Calculated properties

amorphous In-Ga-Zn oxide (In:Ga:Zn = 1:2:1), Ga atom (with a share of the trapped electrons; neighbours O at 1.88, 1.88 and 1.89 Å; nearest metal In at 2.67 Å; 1.57 Å from the defect) at an O vacancy (charge 0; the missing O was bonded to 1 In, 2 Ga and 1 Zn; nearest metals Ga at 1.6 Å, In at 1.6 Å, Zn at 1.9 Å, Ga at 3.2 Å and Ga at 3.2 Å) | LAK ΔSCF on r²SCAN geometries (remark: not checked against measurements; a learned potential made the glass; includes a lasting rearrangement of the glass) | Ga 2p XPS binding energy shift vs. the mean over Ga atoms in the defect-free film -0.43 eV
amorphous HfO2 film on amorphous InGaZnO4, Ga atom (bonded to 4 O at 1.82 to 1.88 Å; 2.7 Å from the defect's centre; 5.8 Å into the amorphous InGaZnO4 from the interface) at an O vacancy (charge +2; 6.5 Å into the amorphous InGaZnO4 from the interface) in a stack | HSE06 ΔSCF (remark: atoms' shifts narrowly missed their lab check; one small model of the interface) | defect-induced shift in the Ga 2p binding energy of the same atom 0.52 eV
amorphous InGaZnO_x (In/Ga/Zn molar ratio 1/3/2), Ga atom (with a share of the trapped electrons; neighbours O at 1.85, 1.91 and 1.99 Å; nearest metal Zn at 2.33 Å; 3.67 Å from the defect) at interstitial H (charge -1; as a hydroxyl; nearest metals Ga at 2.5 Å, Zn at 2.5 Å, Ga at 2.6 Å, In at 3.0 Å and Zn at 3.4 Å) | LAK ΔSCF on r²SCAN geometries (remark: not checked against measurements; a learned potential made the glass; metals trap two of the electrons, and in HSE06 such forms are almost never as stable as charge +1; without the cell's charged background, about 0.2 eV higher per unit of positive charge) | Ga 2p XPS binding energy shift vs. the mean over Ga atoms in the defect-free film -0.99 eV
reduced-density amorphous InGaZnO4 (ρ = 4.75 g cm⁻³), Ga atom (neighbours O at 1.81, 1.83, 1.86 and 1.94 Å; nearest metal Zn at 2.90 Å; 2.38 Å from the defect) at interstitial H (charge +1; as a hydroxyl; nearest metals Ga at 2.4 Å, Ga at 2.6 Å, Zn at 2.7 Å, Zn at 2.9 Å and In at 3.2 Å) | LAK ΔSCF on r²SCAN geometries (remark: not checked against measurements; a learned potential made the glass; without the cell's charged background, about 0.2 eV higher per unit of positive charge) | Ga 2p XPS binding energy shift vs. the mean over Ga atoms in the defect-free film 0.38 eV
amorphous Ga2O3, Ga atom (neighbours O at 1.87, 1.89 and 1.90 Å; H at 1.53 Å; nearest metal Ga at 3.04 Å; 1.53 Å from the defect) at interstitial H (charge -1; as H on metal; nearest metals Ga at 1.5 Å, Ga at 3.0 Å, Ga at 3.1 Å, Ga at 3.1 Å and Ga at 3.2 Å) | r²SCAN ΔSCF (remark: not checked against measurements; a learned potential made the glass; usually not the lowest form at this charge; without the cell's charged background, about 0.2 eV higher per unit of positive charge) | Ga 2p XPS binding energy shift vs. the mean over Ga atoms in the defect-free film -0.41 eV
amorphous InGaZnO_x (In/Ga/Zn molar ratio 3/1/1), Ga atom (with a share of the trapped electrons; neighbours O at 1.83, 1.85 and 1.90 Å; nearest metal In at 2.64 Å; 2.47 Å from the defect) at an O vacancy holding one H (charge -1; as H on metal; the missing O was bonded to 2 In and 2 Zn; nearest metals Zn at 2.0 Å, In at 2.3 Å, In at 2.4 Å, Ga at 2.5 Å and Zn at 2.6 Å) | HSE06 ΔSCF on r²SCAN geometries (remark: not checked against measurements; a learned potential made the glass; it may ionize in a larger cell; metals trap two of the electrons, and in HSE06 such forms are almost never as stable as charge +1; without the cell's charged background, about 0.2 eV higher per unit of positive charge) | Ga 2p XPS binding energy shift vs. the mean over Ga atoms in the defect-free film -0.55 eV
amorphous InGaZnO_x (In/Ga/Zn molar ratio 1/4/1), Ga atom (with a share of the trapped electrons; neighbours O at 1.90, 1.90 and 1.91 Å; nearest metal Ga at 2.46 Å; 1.57 Å from the defect) at an O vacancy (charge 0; the missing O was bonded to 1 In and 2 Ga; nearest metals Ga at 1.3 Å, Ga at 1.6 Å, In at 2.2 Å, In at 3.4 Å and Ga at 3.4 Å) | LAK ΔSCF on r²SCAN geometries (remark: not checked against measurements; a learned potential made the glass) | Ga 2p XPS binding energy shift vs. the mean over Ga atoms in the defect-free film -0.27 eV
amorphous gallium zinc oxide with an atomic Ga:Zn ratio of 2:1, Ga atom (with a share of the trapped electrons; neighbours O at 1.88, 1.90 and 1.95 Å; nearest metal Ga at 2.40 Å; 2.98 Å from the defect) at an O vacancy holding one H (charge -1; as H on metal; the missing O was bonded to 3 Ga; nearest metals Ga at 1.9 Å, Ga at 1.9 Å, Ga at 2.3 Å, Zn at 3.2 Å and Ga at 3.3 Å) | r²SCAN ΔSCF (remark: not checked against measurements; a learned potential made the glass; metals trap two of the electrons, and in HSE06 such forms are almost never as stable as charge +1; without the cell's charged background, about 0.2 eV higher per unit of positive charge) | Ga 2p XPS binding energy shift vs. the mean over Ga atoms in the defect-free film -0.58 eV
amorphous InGaZnO_x (In/Ga/Zn molar ratio 4/1/1), Ga atom (neighbours O at 1.83, 1.84 and 1.91 Å; H at 1.57 Å; nearest metal Ga at 2.98 Å; 1.57 Å from the defect) at an O vacancy holding one H (charge -1; as H on metal; the missing O was bonded to 2 In and 1 Ga; nearest metals In at 1.7 Å, In at 1.8 Å, In at 2.1 Å, In at 3.0 Å and In at 3.6 Å) | r²SCAN ΔSCF (remark: not checked against measurements; a learned potential made the glass; it may ionize in a larger cell; metals trap two of the electrons, and in HSE06 such forms are almost never as stable as charge +1; without the cell's charged background, about 0.2 eV higher per unit of positive charge) | Ga 2p XPS binding energy shift vs. the mean over Ga atoms in the defect-free film -0.25 eV
zinc blende gallium(III) phosphide, point defect Ga_i, charge +1, atom: Ga with 4 P at 2.30 to 2.46 Å and 1 Ga at 2.57 Å, bonded to the defect's own Ga | r²SCAN ΔSCF (remark: such values missed their lab check, which had only other elements) | Ga 2p BE shift vs. pristine crystal 0.46 eV | Ga 2p initial-state CLS vs. defect-free bulk 0.55 eV | final-state relaxation contribution to the Ga 2p BE shift from the perfect-lattice value -0.09 eV
amorphous gallium zinc oxide with an atomic Ga:Zn ratio of 1:1, Ga atom (neighbours O at 1.81, 1.86, 1.89, 2.06 and 2.13 Å; nearest metal Ga at 2.78 Å; 2.4 Å from the defect) at interstitial H (charge +1; as a hydroxyl; nearest metals Ga at 2.4 Å, Ga at 2.4 Å, Ga at 2.9 Å, Ga at 3.1 Å and Ga at 3.7 Å) | HSE06 ΔSCF on r²SCAN geometries (remark: not checked against measurements; a learned potential made the glass; without the cell's charged background, about 0.2 eV higher per unit of positive charge) | Ga 2p XPS binding energy shift vs. the mean over Ga atoms in the defect-free film 0.14 eV
amorphous indium gallium oxide with an atomic In:Ga ratio of 1:1, Ga atom (neighbours O at 1.82, 1.84, 1.90 and 1.91 Å; nearest metal In at 3.17 Å; 2.36 Å from the defect) at interstitial H (charge +1; as a hydroxyl; nearest metals Ga at 2.4 Å, In at 2.7 Å, Ga at 3.0 Å, Ga at 3.0 Å and In at 3.1 Å) | r²SCAN ΔSCF (remark: not checked against measurements; a learned potential made the glass; without the cell's charged background, about 0.2 eV higher per unit of positive charge) | Ga 2p XPS binding energy shift vs. the mean over Ga atoms in the defect-free film 0.58 eV